Relaxed structures from a DFT study of interstitial H in amorphous In-Ta oxide (In:Ta = 5:1)

They can include metastable forms and reference structures, such as a clean host or a free molecule. Learned potentials proposed many of the starting structures, and made any amorphous part.

A periodic cell (HIn50O100Ta10, charge -1), relaxed in HSE06:
161
Lattice="12.7856 0 0 0 12.7856 0 0 0 12.7856" pbc="T T T"
In 7.477 3.104 0.027
Ta 3.937 8.707 0.079
O 7.066 12.036 0.099
O 7.639 8.76 0.213
O 11.002 8.644 0.302
In 0.409 8.718 0.357
O 5.317 9.897 0.531
O 1.715 12.578 0.526
O 12.556 6.51 0.581
O 2.576 10.011 0.643
O 9.137 1.845 0.701
Ta 10.562 6.601 0.758
In 9.361 9.755 0.831
O 12.327 1.298 0.876
In 11.076 2.882 0.934
O 10.354 4.784 0.896
Ta 4.938 5.761 1
O 2.954 2.467 1.083
In 4.816 1.567 1.298
In 12.211 12.101 1.322
O 6.73 6.434 1.373
O 10.174 11.7 1.355
O 4.082 7.416 1.516
O 4.388 12.299 1.61
O 1.372 4.908 1.901
O 9.251 7.534 1.933
O 6.738 2.683 1.967
In 6.21 11.225 1.966
Ta 2.558 11.588 1.99
O 0.911 8.168 2.289
In 7.218 8.138 2.426
O 8.058 10.266 2.448
O 4.716 4.702 2.502
O 0.656 10.989 2.599
O 11.378 6.688 2.667
Ta 0.548 6.328 2.789
In 8.594 2.332 2.91
In 2.564 3.362 2.893
O 10.552 2.948 3.008
O 2.316 0.202 3.2
O 4.389 1.988 3.228
O 5.694 9.284 3.297
O 3.316 10.365 3.336
O 0.658 2.617 3.377
In 9.485 11.57 3.413
O 8.207 0.428 3.523
O 2.257 6.613 3.824
In 2.227 8.685 3.838
In 10.064 7.627 3.938
In 5.673 3.416 3.965
O 5.776 11.832 4.083
O 11.41 12.373 4.078
O 10.425 9.693 4.156
In 0.537 0.833 4.386
O 12.682 5.645 4.436
O 7.965 7.666 4.422
In 4.058 0.461 4.532
O 7.645 3.361 4.529
In 11.919 3.602 4.462
In 12.418 10.501 4.621
O 3.494 3.884 4.71
Ta 4.921 10.113 4.789
O 0.592 8.731 5.128
O 5.499 6.501 5.193
In 7.271 0.242 5.392
In 3.539 5.854 5.379
O 3.652 8.773 5.422
O 0.933 11.901 5.537
O 2.298 1.173 5.601
O 5.608 1.572 5.556
O 8.919 11.602 5.55
O 11.875 1.721 5.835
O 3.894 11.58 5.849
O 10.791 7.45 5.894
O 0.709 3.82 6.028
O 10.43 4.097 6.03
O 6.216 9.484 6.025
Ta 6.952 7.249 6.076
In 10.621 0.128 6.154
In 0.126 6.897 6.231
In 9.621 9.767 6.263
O 7.956 5.686 6.439
In 8.457 3.379 6.482
In 2.533 3.062 6.558
O 11.406 10.765 6.62
O 8.752 1.273 6.659
O 2.163 6.643 6.735
Ta 2.202 12.365 6.947
O 8.414 8.332 7.048
In 9.959 5.952 7.113
O 3.952 4.558 7.2
In 2.773 8.631 7.323
In 12.035 3.405 7.363
O 1.796 10.462 7.416
O 6.557 12.647 7.532
O 3.377 1.324 7.686
In 5.436 1.713 7.671
O 6.738 3.311 7.652
O 12.014 5.658 7.762
O 6.052 7.032 7.877
In 6.313 10.587 7.938
O 1.016 0.255 8.225
In 12.632 10.15 8.221
H 3.565 11.936 8.227
O 10.591 0.177 8.313
O 0.465 8.146 8.261
O 4.629 9.486 8.328
O 8.349 10.688 8.32
O 9.311 4.192 8.504
In 6.129 5.024 8.493
In 8.499 0.047 8.57
O 1.621 3.507 8.663
In 2.728 5.358 8.723
O 3.18 7.426 9.045
O 9.691 6.791 9.062
In 8.757 8.676 9.107
O 11.89 2.464 9.189
O 10.777 9.187 9.197
In 11.785 7.039 9.472
In 2.63 1.494 9.63
Ta 11.863 0.559 9.734
O 4.996 2.026 9.713
In 3.766 10.844 9.717
O 4.575 5.195 9.839
In 5.143 7.735 9.762
O 12.249 11.423 9.847
O 7.463 5.717 10.127
O 1.808 10.163 10.122
O 5.882 11.291 10.137
Ta 9.292 4.985 10.202
In 0.198 3.932 10.268
In 1.722 8.082 10.338
O 7.067 8.596 10.29
O 11.243 5.174 10.442
O 1.283 5.793 10.365
O 7.91 0.583 10.463
In 5.823 0.462 10.849
O 0.746 0.871 10.829
O 3.364 12.606 10.811
O 12.545 8.275 11.029
O 4.106 9.184 11.012
O 10.747 0.564 11.145
In 11.196 9.986 11.095
O 2.598 2.854 11.155
In 4.501 3.678 11.296
O 8.82 3.629 11.35
In 1.431 11.688 11.431
O 9.275 10.694 11.649
In 6.86 10.225 11.701
O 9.375 6.53 11.947
In 7.295 6.878 12.02
O 5.193 7.213 11.998
In 9.01 0.028 12.283
O 5.694 1.958 12.277
O 0.188 3.676 12.339
O 2.153 7.664 12.361
O 6.065 4.63 12.484
In 1.485 5.479 12.542
O 12.628 10.725 12.518
In 1.364 1.921 12.71
O 3.505 5.063 12.689

A periodic cell (HIn50O100Ta10, charge -1), relaxed in r2SCAN:
161
Lattice="12.7856 0 0 0 12.7856 0 0 0 12.7856" pbc="T T T"
In 7.541 3.172 0.007
O 7.623 8.724 0.028
O 10.959 8.66 0.245
Ta 4.148 8.753 0.192
In 0.324 8.601 0.393
O 2.896 10.243 0.526
O 12.503 6.437 0.556
O 9.214 1.857 0.689
Ta 10.484 6.58 0.711
O 10.195 4.778 0.805
In 9.277 9.737 0.818
O 1.683 12.53 0.783
In 11.117 2.941 0.933
In 12.017 12.199 0.892
Ta 4.936 5.711 1.043
O 2.949 2.462 1.202
O 5.483 9.54 1.215
O 9.951 11.768 1.202
O 12.472 1.389 1.311
O 6.698 6.439 1.371
In 4.916 1.784 1.471
O 4.015 7.297 1.541
O 9.212 7.602 1.843
O 6.8 2.83 1.929
O 4.62 12.443 1.856
O 1.365 4.863 1.957
Ta 2.783 11.564 2.11
In 6.544 11.602 2.103
In 7.026 8.243 2.337
O 0.681 8.106 2.381
O 8.013 10.17 2.494
O 4.612 4.671 2.561
O 11.268 6.503 2.68
Ta 0.428 6.24 2.839
In 8.59 2.305 2.89
O 12.004 11.731 2.949
O 10.488 3.16 2.963
In 2.613 3.399 3.05
O 1.455 10.538 2.992
O 7.962 0.308 3.223
O 3.893 10.154 3.224
O 2.388 0.209 3.299
O 4.402 2.13 3.433
In 9.789 11.884 3.418
In 0.241 0.664 3.729
O 2.177 6.681 3.796
In 10.075 7.754 3.829
In 2.251 8.758 3.757
O 0.792 2.649 3.907
O 5.823 8.421 4.099
O 10.413 9.828 4.128
O 5.904 11.658 4.3
O 10.899 0.785 4.373
In 5.584 3.638 4.372
O 8.102 7.393 4.404
O 12.722 5.495 4.517
In 4.072 0.434 4.64
O 7.588 3.089 4.617
In 11.689 3.44 4.636
In 12.473 10.42 4.614
Ta 4.913 10.07 4.869
O 3.462 4.041 5.004
O 5.629 5.929 5.215
In 3.576 6.15 5.209
O 0.762 8.762 5.29
In 7.346 0.392 5.412
O 8.951 11.807 5.441
O 0.658 12.158 5.446
O 3.629 8.538 5.507
O 5.554 1.528 5.656
O 10.956 7.606 5.722
Ta 6.785 7.452 5.788
O 3.728 11.353 5.79
O 2.584 1.102 6.005
H 0.844 4.237 5.994
O 10.273 4.321 5.968
In 0.188 6.904 6.208
O 6.299 9.487 6.184
In 9.492 9.98 6.198
In 10.807 0.442 6.409
O 12.025 2.22 6.428
In 1.973 3.048 6.447
In 8.411 3.48 6.535
O 7.812 5.731 6.621
O 11.374 10.859 6.561
O 8.825 1.382 6.79
In 9.816 6.282 6.847
O 2.282 6.401 6.85
O 8.5 8.251 6.85
Ta 1.901 12.336 6.974
In 2.704 8.621 7.385
O 1.697 10.479 7.437
O 6.593 12.755 7.528
O 6.582 3.397 7.559
O 11.843 5.836 7.639
In 5.217 1.815 7.711
O 5.881 7.213 7.671
In 11.617 3.698 7.821
In 6.339 10.709 7.912
O 3.339 2.844 8.009
In 12.489 10.069 8.141
O 0.687 0.279 8.203
O 0.569 8.125 8.244
O 8.443 10.692 8.164
In 6.376 5.277 8.31
O 4.549 9.642 8.334
O 3.41 12.628 8.323
O 10.601 0.17 8.543
O 0.961 3.987 8.487
O 9.518 3.995 8.546
In 8.474 0.137 8.606
In 2.641 5.27 8.755
In 8.757 8.646 8.94
O 9.644 6.732 8.974
O 3.199 7.444 9.121
O 10.792 9.091 9.139
In 11.755 7.043 9.414
O 4.596 5.09 9.512
O 11.89 2.345 9.585
In 2.866 1.381 9.705
In 5.14 7.924 9.662
O 5.049 1.908 9.815
In 3.926 11.028 9.755
O 12.323 11.258 9.838
Ta 12.035 0.44 9.86
O 6.104 11.415 9.969
O 7.507 5.663 10.053
O 7.097 8.543 10.124
Ta 9.362 4.98 10.169
O 2.102 10.116 10.255
O 11.316 5.17 10.393
In 1.729 8.053 10.419
O 8.009 0.705 10.541
In 0.305 3.877 10.46
O 1.411 5.795 10.544
O 0.997 0.643 10.932
O 2.49 2.947 11.022
O 12.539 8.223 11.008
In 5.91 0.438 11.079
In 4.574 3.712 11.146
In 11.198 9.946 11.082
O 3.654 12.599 11.152
O 8.891 3.646 11.338
O 4.696 9.546 11.26
O 11.125 0.248 11.529
In 6.908 10.19 11.53
O 9.247 10.651 11.545
In 1.781 11.506 11.728
O 9.373 6.533 11.855
In 7.239 6.797 11.948
O 5.119 7.225 11.959
In 9.064 0.021 12.248
O 5.679 2.089 12.346
O 6.138 4.742 12.377
O 0.165 3.59 12.512
O 2.211 7.798 12.481
O 12.747 10.617 12.539
O 3.579 4.956 12.647
In 1.579 5.507 12.658
In 1.433 1.863 12.777
O 6.989 12.022 12.77

A periodic cell (HIn50O100Ta10, charge -1), relaxed in HSE06:
161
Lattice="12.7856 0 0 0 12.7856 0 0 0 12.7856" pbc="T T T"
O 7.647 8.729 0.016
Ta 4.144 8.742 0.173
O 10.965 8.654 0.294
In 0.326 8.603 0.404
O 2.944 10.272 0.512
O 12.525 6.455 0.595
O 9.158 1.856 0.671
Ta 10.494 6.597 0.738
O 10.279 4.789 0.824
In 9.288 9.747 0.831
O 1.678 12.532 0.802
In 11.056 2.915 0.93
Ta 4.931 5.701 0.99
In 12.077 12.168 0.981
O 12.41 1.396 1.094
O 2.91 2.454 1.207
O 5.481 9.511 1.197
O 9.998 11.774 1.236
O 6.689 6.446 1.327
In 4.866 1.774 1.466
O 4.018 7.282 1.499
O 6.758 2.799 1.903
O 9.198 7.583 1.86
O 4.644 12.443 1.859
O 1.381 4.881 1.98
Ta 2.8 11.552 2.104
In 6.56 11.613 2.108
In 7.002 8.248 2.303
O 0.706 8.109 2.379
O 4.639 4.673 2.511
O 7.998 10.161 2.464
O 11.279 6.544 2.698
Ta 0.435 6.255 2.843
In 8.521 2.321 2.887
O 1.474 10.528 2.942
O 10.436 3.096 2.966
O 12.043 11.741 3.014
In 2.561 3.367 3.059
O 3.898 10.158 3.235
O 2.411 0.181 3.317
O 7.989 0.313 3.25
O 4.369 2.128 3.434
In 9.824 11.914 3.444
O 0.71 2.61 3.797
O 2.168 6.705 3.811
In 10.05 7.759 3.84
In 2.239 8.778 3.773
In 0.314 0.604 3.896
O 5.859 8.455 4.095
O 10.387 9.832 4.136
In 5.554 3.672 4.279
O 5.933 11.638 4.296
O 10.951 0.755 4.42
O 8.101 7.378 4.439
O 12.73 5.473 4.511
O 7.538 3.196 4.574
In 11.665 3.439 4.608
In 4.058 0.447 4.668
In 12.425 10.38 4.67
Ta 4.926 10.071 4.866
O 3.485 4.059 4.968
O 5.6 5.997 5.237
In 3.555 6.153 5.209
O 0.74 8.737 5.278
In 7.33 0.336 5.423
O 3.626 8.565 5.503
O 8.969 11.823 5.457
O 0.692 12.045 5.474
O 5.574 1.489 5.656
O 10.95 7.564 5.707
Ta 6.787 7.462 5.796
O 3.763 11.363 5.795
H 0.946 4.169 5.885
O 2.506 1.075 5.977
O 10.241 4.325 5.953
In 0.175 6.891 6.197
O 6.286 9.483 6.207
In 9.474 10.001 6.218
In 10.748 0.529 6.428
O 12.003 2.275 6.413
In 2.026 3.042 6.529
In 8.372 3.511 6.492
O 7.802 5.755 6.639
O 11.367 10.779 6.582
O 8.772 1.413 6.768
In 9.809 6.278 6.847
O 2.282 6.444 6.851
O 8.511 8.273 6.859
Ta 1.927 12.302 7.005
In 2.723 8.628 7.386
O 1.691 10.443 7.454
O 6.599 3.422 7.582
O 11.844 5.83 7.634
O 6.608 12.74 7.551
In 5.293 1.814 7.716
O 5.891 7.217 7.714
In 11.599 3.721 7.816
In 6.342 10.702 7.938
O 3.385 2.687 8.004
O 0.689 0.252 8.177
In 12.482 10.049 8.158
O 8.438 10.701 8.177
In 6.376 5.291 8.334
O 0.55 8.113 8.28
O 3.397 12.562 8.341
O 4.556 9.654 8.35
O 10.59 0.207 8.502
O 1.034 4.033 8.46
In 8.478 0.133 8.619
O 9.522 4.004 8.56
In 2.619 5.39 8.784
In 8.766 8.642 8.938
O 9.651 6.729 8.971
O 3.2 7.492 9.146
O 10.781 9.085 9.181
In 11.75 7.047 9.423
O 11.947 2.361 9.53
O 4.56 5.042 9.469
In 2.918 1.346 9.704
In 5.159 7.954 9.663
Ta 12.038 0.448 9.841
O 5.092 1.885 9.814
In 3.928 11.008 9.788
O 12.292 11.268 9.819
O 6.101 11.408 9.994
O 7.517 5.686 10.065
O 7.114 8.581 10.114
Ta 9.368 4.986 10.176
O 2.094 10.139 10.287
In 0.334 3.889 10.418
O 11.323 5.166 10.372
In 1.708 8.09 10.43
O 8.012 0.68 10.548
O 1.395 5.832 10.547
O 0.982 0.63 10.92
O 2.512 2.906 11
O 12.524 8.233 11.03
In 5.927 0.427 11.084
In 4.55 3.699 11.123
In 11.208 9.962 11.094
O 3.654 12.593 11.151
O 4.709 9.534 11.253
O 11.054 0.287 11.417
O 8.87 3.675 11.353
In 6.918 10.192 11.544
O 9.28 10.658 11.591
In 1.78 11.529 11.745
O 9.388 6.522 11.884
O 5.137 7.222 11.93
In 7.258 6.808 11.952
In 9.082 0.015 12.259
O 5.643 2.061 12.347
O 6.107 4.709 12.352
O 0.229 3.655 12.464
O 2.212 7.842 12.473
O 3.552 4.968 12.612
O 12.743 10.626 12.553
In 1.414 1.885 12.742
In 1.548 5.48 12.659
In 7.492 3.136 12.762
O 7.012 12.01 12.779

A periodic cell (HIn50O100Ta10, charge -1), relaxed in r2SCAN:
161
Lattice="12.7856 0 0 0 12.7856 0 0 0 12.7856" pbc="T T T"
O 12.165 6.268 0.027
O 10.914 8.632 0.124
Ta 4.156 8.911 0.088
In 7.611 3.368 0.165
In 0.249 8.562 0.262
O 3.12 10.565 0.381
Ta 10.346 6.494 0.634
In 9.24 9.698 0.64
O 1.646 12.637 0.653
O 9.061 1.801 0.81
O 9.604 4.844 0.987
Ta 4.663 5.863 0.96
In 12.126 12.229 1.018
O 10.037 11.704 1.067
O 2.993 2.501 1.203
In 10.966 2.886 1.233
O 5.533 9.612 1.224
O 6.495 6.553 1.407
In 4.976 1.934 1.489
O 3.885 7.514 1.497
O 12.531 1.431 1.567
O 1.087 4.792 1.821
O 9.159 7.664 1.754
In 6.413 11.517 1.943
O 6.766 3.006 2.01
Ta 2.702 11.597 2.017
O 4.589 12.574 2.018
O 0.782 7.876 2.121
O 4.265 4.844 2.417
In 7.008 8.27 2.413
O 8.044 10.217 2.356
O 11.337 6.478 2.525
O 1.254 10.528 2.651
Ta 0.451 6.128 2.919
In 8.484 2.308 2.96
In 2.666 3.515 2.984
O 11.748 11.986 3.14
O 2.305 0.233 3.202
O 10.415 3.193 3.196
O 3.715 10.187 3.196
In 9.581 11.614 3.199
O 7.979 0.279 3.252
O 4.438 2.277 3.47
In 2.233 8.691 3.507
In 10.094 7.666 3.723
In 0.304 0.855 3.75
O 2.178 6.584 3.777
O 5.681 8.354 4.044
O 10.438 9.726 3.996
O 1.021 2.819 4.091
O 5.992 11.441 4.163
O 8.08 7.57 4.28
In 4.105 0.385 4.39
In 12.495 10.469 4.468
O 12.685 5.474 4.624
O 7.629 3.052 4.683
In 5.584 3.525 4.808
Ta 4.892 10.022 4.831
In 11.706 3.475 4.894
O 11.423 1.353 4.98
O 3.472 4.125 5.036
O 0.684 8.704 4.96
O 5.63 5.909 5.155
In 3.586 6.224 5.263
O 9.155 11.779 5.318
O 0.758 12.131 5.315
In 7.383 0.219 5.396
O 5.579 1.293 5.547
O 3.531 8.47 5.476
O 10.935 7.532 5.649
Ta 6.797 7.388 5.738
O 3.77 11.344 5.697
O 2.699 1.073 5.836
O 6.266 9.408 6.136
In 9.588 9.845 6.059
In 2.092 3.054 6.204
In 0.244 6.995 6.221
In 10.719 0.143 6.402
O 7.865 5.766 6.374
O 10.325 4.146 6.491
O 11.45 10.771 6.452
O 0.13 3.24 6.588
In 8.368 3.374 6.589
O 8.809 1.29 6.811
O 2.193 6.099 6.846
O 8.527 8.228 6.81
Ta 1.928 12.399 6.849
In 9.848 6.253 6.861
O 6.171 3.451 6.971
O 1.735 10.565 7.329
In 2.822 8.764 7.407
O 6.633 12.584 7.418
In 5.12 1.595 7.586
O 5.893 7.128 7.587
O 11.943 5.987 7.729
O 3.315 2.821 7.893
In 6.475 10.515 7.934
O 0.65 0.352 8.03
O 8.615 10.718 7.973
In 6.298 5.153 8.144
O 0.75 8.215 8.073
In 12.566 10.074 8.088
In 11.933 3.918 8.216
O 3.47 12.743 8.2
O 4.561 9.689 8.286
O 10.624 0.021 8.475
In 8.459 0.051 8.612
O 8.322 4.245 8.588
In 2.607 5.328 8.826
O 9.636 6.763 8.948
In 8.895 8.736 8.873
O 1.128 3.804 9.105
O 3.311 7.462 9.052
O 10.918 9.047 9.092
O 11.571 2.3 9.527
O 4.619 5.083 9.461
In 2.877 1.508 9.599
O 5.26 1.991 9.646
In 11.891 6.947 9.585
In 5.282 7.805 9.63
O 7.021 9.012 9.601
In 4.027 11.153 9.659
Ta 12.076 0.424 9.76
O 12.405 11.27 9.776
O 6.173 11.608 9.858
H 1.037 3.705 10.075
O 10.947 4.926 10.06
Ta 8.913 5.238 10.082
O 7.173 6.151 10.105
O 2.167 10.264 10.088
O 1.194 6.167 10.325
In 1.848 8.22 10.327
O 8.115 0.756 10.514
O 1.038 0.725 10.739
O 12.618 8.4 10.92
In 5.971 0.571 11.026
In 11.228 10.04 11.03
O 3.692 12.697 11.04
In 4.742 3.727 11.103
O 2.919 2.814 11.15
O 4.794 9.668 11.182
O 8.738 3.798 11.285
In 6.926 10.307 11.348
O 11.168 0.28 11.426
In 11.184 3.25 11.389
O 9.255 10.7 11.396
In 1.79 11.588 11.605
O 9.276 6.528 11.755
O 0.457 3.514 11.892
O 5.054 7.344 11.898
In 9.094 0.053 12.237
In 7.132 6.792 12.173
In 1.292 5.331 12.308
O 5.827 2.152 12.364
O 6.028 4.818 12.442
O 2.275 8.227 12.376
O 3.358 5.221 12.493
O 7.604 8.776 12.541
O 12.757 10.678 12.531
In 1.586 1.935 12.634
O 7 12.043 12.707

A periodic cell (HIn50O100Ta10, charge -1), relaxed in HSE06:
161
Lattice="12.7856 0 0 0 12.7856 0 0 0 12.7856" pbc="T T T"
In 7.553 3.255 0.104
O 12.216 6.326 0.068
O 10.913 8.663 0.149
Ta 4.142 8.883 0.066
In 0.238 8.577 0.267
O 3.155 10.569 0.375
In 9.221 9.686 0.648
O 1.693 12.683 0.621
Ta 10.378 6.503 0.659
O 9.031 1.767 0.798
Ta 4.661 5.823 0.903
O 9.777 4.836 1.022
O 10.049 11.678 1.095
O 3.004 2.506 1.195
In 10.962 2.776 1.236
O 5.521 9.56 1.218
In 12.16 12.106 1.178
O 6.493 6.525 1.363
O 3.9 7.475 1.429
In 4.968 1.931 1.508
O 12.465 1.305 1.69
O 1.11 4.831 1.842
O 9.149 7.65 1.768
In 6.342 11.437 1.889
O 6.768 2.983 1.974
Ta 2.697 11.62 1.985
O 4.597 12.588 1.998
O 0.809 7.928 2.117
O 8.011 10.21 2.343
O 4.248 4.837 2.373
In 7.002 8.219 2.408
O 11.361 6.566 2.546
O 1.201 10.605 2.558
Ta 0.467 6.178 2.908
In 8.467 2.354 2.978
In 2.661 3.517 2.971
O 2.328 0.235 3.195
O 10.427 3.126 3.206
O 3.665 10.206 3.192
In 9.52 11.601 3.213
O 8.029 0.341 3.331
O 11.669 11.947 3.258
O 4.431 2.295 3.488
In 2.173 8.766 3.537
In 0.328 0.826 3.796
O 2.181 6.655 3.767
In 10.062 7.66 3.753
O 5.694 8.374 4.037
O 1.048 2.801 4.087
O 10.353 9.708 4.065
O 5.973 11.439 4.116
O 8.055 7.525 4.289
In 4.11 0.386 4.387
In 12.407 10.458 4.548
O 12.718 5.495 4.596
O 7.605 3.157 4.671
In 5.562 3.531 4.849
Ta 4.889 10.025 4.815
In 11.739 3.49 4.886
O 0.627 8.713 4.957
O 11.545 1.382 5.094
O 3.465 4.154 5.063
O 5.609 5.951 5.187
In 3.576 6.256 5.226
O 9.138 11.797 5.347
O 0.787 12.057 5.297
In 7.381 0.234 5.404
O 3.523 8.518 5.45
O 5.584 1.298 5.546
O 10.925 7.46 5.65
O 3.794 11.346 5.69
O 2.668 1.02 5.805
Ta 6.79 7.402 5.755
O 6.259 9.425 6.131
In 9.534 9.889 6.097
In 2.119 2.991 6.191
In 0.213 6.989 6.218
In 10.683 0.166 6.395
O 7.852 5.79 6.417
O 10.332 4.145 6.475
O 11.41 10.775 6.496
O 0.201 3.408 6.56
In 8.37 3.394 6.58
O 8.78 1.312 6.8
O 8.524 8.245 6.809
Ta 1.946 12.343 6.84
In 9.843 6.228 6.884
O 2.242 6.303 6.858
O 6.186 3.468 6.992
O 1.727 10.509 7.314
In 2.805 8.708 7.392
O 6.636 12.591 7.423
In 5.168 1.594 7.59
O 5.898 7.146 7.613
O 11.945 5.99 7.748
O 3.336 2.68 7.853
In 6.458 10.523 7.936
O 0.662 0.307 7.992
O 8.59 10.727 7.993
O 0.701 8.217 8.107
In 12.553 10.076 8.102
In 11.983 3.939 8.217
In 6.33 5.179 8.158
O 3.465 12.664 8.188
O 4.555 9.669 8.279
O 10.606 0.082 8.455
In 8.454 0.061 8.614
O 8.363 4.247 8.594
In 2.605 5.456 8.836
In 8.888 8.718 8.868
O 1.207 3.893 9.049
O 9.649 6.76 8.963
O 3.3 7.508 9.106
O 10.889 9.065 9.117
O 4.598 5.05 9.401
O 11.672 2.332 9.512
In 2.903 1.436 9.56
O 5.296 1.968 9.641
In 11.882 6.981 9.577
In 5.277 7.857 9.625
O 7.033 9.015 9.598
Ta 12.068 0.43 9.738
In 4.013 11.117 9.658
O 12.371 11.277 9.766
O 6.148 11.581 9.857
H 1.176 3.719 10.005
O 10.962 4.916 10.088
Ta 8.946 5.212 10.106
O 7.206 6.128 10.107
O 2.146 10.286 10.104
O 1.172 6.209 10.339
In 1.806 8.26 10.336
O 8.094 0.708 10.523
O 1.039 0.71 10.713
O 12.589 8.424 10.932
In 5.958 0.534 11.021
In 4.745 3.703 11.037
In 11.217 10.061 11.045
O 3.695 12.68 11.014
O 2.941 2.778 11.075
O 4.796 9.643 11.167
O 11.104 0.311 11.33
O 8.706 3.8 11.306
In 6.933 10.296 11.338
In 11.259 3.232 11.404
O 9.258 10.706 11.428
In 1.781 11.602 11.61
O 9.286 6.5 11.79
O 0.51 3.512 11.923
O 5.063 7.329 11.861
In 9.104 0.027 12.245
In 7.138 6.781 12.152
In 1.281 5.351 12.309
O 5.784 2.099 12.359
O 6 4.769 12.402
O 2.264 8.261 12.367
O 3.336 5.214 12.452
O 7.611 8.765 12.516
O 12.756 10.703 12.542
In 1.677 1.935 12.562
O 6.989 12.005 12.701

A periodic cell (In50O100Ta10), relaxed in r2SCAN:
160
Lattice="12.7856 0 0 0 12.7856 0 0 0 12.7856" pbc="T T T"
O 10.984 8.585 0.095
Ta 4.237 8.93 0.094
In 0.379 8.48 0.247
O 3.263 10.638 0.336
O 10.321 4.644 0.583
Ta 10.567 6.474 0.564
O 9.356 1.935 0.678
In 9.327 9.7 0.681
O 1.652 12.58 0.687
Ta 4.67 5.878 0.953
O 10.194 11.719 1.105
O 2.933 2.498 1.204
O 5.621 9.652 1.221
In 12.334 11.976 1.247
In 11.26 2.921 1.367
O 6.511 6.544 1.423
In 4.961 1.965 1.483
O 3.926 7.541 1.505
O 12.577 1.329 1.632
O 9.241 7.581 1.705
O 6.878 2.924 1.859
O 1.048 4.669 1.875
Ta 2.824 11.591 2.006
In 6.521 11.597 1.973
O 4.661 12.63 1.979
O 0.771 7.873 2.155
O 4.255 4.845 2.404
In 7.068 8.296 2.375
O 8.127 10.242 2.365
O 11.377 6.428 2.474
O 1.331 10.514 2.5
In 8.578 2.347 2.885
Ta 0.485 6.083 2.909
In 2.659 3.501 3.042
O 10.329 3.528 3.112
O 2.344 0.196 3.231
O 8.026 0.316 3.157
O 3.769 10.234 3.182
In 9.675 11.715 3.259
O 11.879 11.844 3.265
O 4.463 2.305 3.462
In 2.232 8.738 3.482
O 2.22 6.598 3.697
In 10.12 7.726 3.664
In 0.35 0.799 3.837
O 5.779 8.45 4.029
O 10.371 9.787 4.1
O 1.001 2.786 4.199
O 8.11 7.558 4.25
O 5.956 11.569 4.168
In 4.162 0.388 4.384
O 11.116 1.346 4.415
O 0.01 5.381 4.623
O 7.589 2.873 4.679
In 12.447 10.432 4.731
In 11.636 3.469 4.781
Ta 4.946 10.047 4.836
In 5.518 3.499 4.891
O 0.766 8.728 4.998
O 3.405 4.116 5.12
O 5.671 5.965 5.115
In 3.641 6.24 5.13
In 7.458 0.483 5.394
O 3.607 8.598 5.359
O 9.236 12.036 5.366
O 11.068 7.425 5.464
O 0.657 12.224 5.494
O 5.529 1.339 5.619
Ta 6.848 7.428 5.714
O 3.749 11.386 5.722
O 2.71 1.059 5.833
O 6.338 9.484 6.144
In 9.526 10.099 6.117
In 0.299 6.981 6.207
In 10.866 0.732 6.338
In 1.887 2.956 6.297
O 7.904 5.804 6.328
O 10.324 4.251 6.37
O 12.374 2.425 6.536
In 8.327 3.56 6.536
O 11.476 10.613 6.606
In 9.877 6.375 6.763
O 2.398 6.618 6.75
O 8.631 8.298 6.762
O 8.872 1.524 6.857
Ta 2.107 12.318 6.851
O 6.125 3.521 6.993
In 2.871 8.682 7.343
O 1.758 10.487 7.292
O 6.723 12.723 7.448
O 1.153 4.413 7.575
O 5.965 7.163 7.592
In 5.064 1.63 7.657
O 11.838 6.071 7.661
In 6.489 10.647 7.94
O 3.179 2.663 7.999
In 11.944 3.953 7.959
O 8.638 10.81 8.02
O 0.862 0.31 8.184
In 6.253 5.194 8.22
O 0.743 8.167 8.206
In 12.629 10.055 8.218
O 3.556 12.688 8.221
O 4.601 9.698 8.266
O 10.741 0.238 8.352
In 8.572 0.175 8.572
O 8.265 4.292 8.597
In 2.615 5.38 8.637
In 8.933 8.781 8.836
O 9.589 6.763 8.922
O 3.387 7.455 9.099
O 10.932 9.002 9.198
O 12.078 2.468 9.422
O 4.53 5 9.422
In 11.966 6.924 9.541
Ta 12.242 0.511 9.592
In 5.337 7.934 9.618
O 7.095 9.085 9.61
In 2.836 1.471 9.722
O 5.128 2.032 9.74
In 4.024 11.12 9.689
O 12.275 11.362 9.851
O 6.152 11.626 9.885
O 10.94 4.895 9.995
Ta 8.933 5.309 10.044
O 7.162 6.156 10.148
O 2.129 10.261 10.056
O 1.199 5.951 10.215
In 1.9 8.158 10.311
O 8.13 0.782 10.506
O 1.023 0.681 10.892
O 12.709 8.338 10.916
In 5.998 0.588 11.01
In 10.944 3.036 11.126
In 11.275 9.964 11.086
O 3.661 12.715 11.051
O 11.03 0.835 11.196
O 2.509 3.042 11.156
O 8.89 3.688 11.199
In 4.536 3.778 11.153
O 4.863 9.65 11.153
In 7.011 10.36 11.371
O 9.348 10.761 11.464
In 1.809 11.536 11.633
O 9.273 6.443 11.808
O 5.096 7.346 11.937
In 1.262 4.941 12.084
In 9.233 0.077 12.221
In 7.165 6.811 12.206
O 5.706 2.167 12.325
O 2.381 8.324 12.336
O 12.639 3.299 12.413
O 6.017 4.792 12.421
O 3.315 5.234 12.504
O 7.691 8.798 12.536
O 0.023 10.608 12.528
In 7.577 3.239 12.747
O 7.094 12.113 12.711
In 1.426 1.828 12.762
O 12.402 6.333 12.76
